DFT results

When O2 adsorbed on bare ZrN(100) (coverage 0.73 per nm², intact) is calculated with r²SCAN+rVV10 (remark: the program warned about an electronic state), the shortest bond from adsorbate O to surface Zr is 2.04 Å and the largest change in O-O bond length on adsorption is 0.227 Å.